Calculated properties

At the rev-vdW-DF2 + harmonic transition-state theory level, diffusion of subsurface C toward the Co/Si-terminated CoSi(100) surface (1.3 C/nm², most stable site at 2.15–4.3 Å depth → most stable site at depth ≤ 2.15 Å) (remark: not checked against measurements) shows a log₁₀[k(200 °C)/s⁻¹] of 9.2, a log₁₀[k(300 °C)/s⁻¹] of 9.9 and a log₁₀[k(400 °C)/s⁻¹] of 10.4.

According to r²SCAN+rVV10, the reaction [C2H3O2]* + MoCl5 → Cl* + [C2H3O2]MoCl4* at a full inhibitor layer of acetic acid (bound by AcOH + OH* → C2H3O2* + H2O; 4.5 per nm²) on hydroxylated m-ZrO2(-111) surface (4.5 bridging OH/nm²) (cell footprint 1.33 nm²) (remark: not checked against measurements; an unconfirmed saddle; other bonds change too) has a ΔETS (vs. separated reactants) of -0.12 eV and an Ea from the adsorbed state of 0.59 eV.

According to HSE, the N-for-O substitution in amorphous In-Zn oxide with 1 In to every 1 Zn (O site, first-shell In at 2.08, 2.09, 2.26 and 2.33 Å in the undefected cell) (remark: a learned potential made the glass; not checked against measurements, and a related check on crystals missed; a single hole may be bound too weakly; one site in one model; includes a lasting rearrangement of the glass) has an effective correlation energy U_eff of -0.02 eV.

At the r²SCAN level, interfacial B in the Mo(110)/Ta-TaN(0001) coincidence interface (Ta-terminated TaN, WC structure type) (1 solute per 1.05 nm², 15:14 surface unit cell match, twist angle 0.4°, TaN strain 1.4% and -0.7%) (remark: this method missed its lab check; an idealized interface, with no sites tried inside the TaN; the host has moments that may be an artifact) shows a Rice-Wang change in cleavage work per impurity atom (negative when embrittling), impurity left on the TaN side of the cleaved interface of 0.04 eV and a solute-induced change in the work of separation per unit area, with the solute left on the TaN fracture surface of 0.01 J m⁻².

According to B2GP-PLYP-D3(BJ)//ωB97X-D3(BJ), cleavage of the CF2I–Cl bond in gas-phase CF2ClI (remark: not checked against measurements) has a dissociation energy at 0 K of 3.27 eV.

At the ωB97M-V/SMD//B3LYP-D4 with no outer waters level, the aqueous conversion of [MoOF3(OH)(H2O)]⁻ (distorted octahedral, doublet) to [MoOF3(OH)]⁻ (trigonal bipyramidal, doublet) (balanced by liquid water) (remark: not checked against measurements) shows a ΔG°(25 °C) of -3.3 kJ/mol.

According to r²SCAN, amorphous Ru72B28 with one added Rh atom (initially placed in the largest voids and relaxed, averaged over sites) (remark: not checked against measurements; a learned potential made the glass) has a solution energy with bulk rhodium as the reference state of 0.79 eV.

According to rev-vdW-DF2//r²SCAN+rVV10, the reaction [C4H9S]* + Mo(C6H6)2 → [C4H9S]Mo(C6H6)* + C6H6 at a full inhibitor layer of butanethiol (bound by BuSH → C4H9S* + ½ H2; 5.6 per nm²) on TiN (100), bare (cell footprint 1.78 nm²) (remark: not checked against measurements; from a constrained structure, not a true saddle; its electronic state is in doubt; the reference layer relaxed to a lower form) has an Ea from the adsorbed state of 6.02 eV.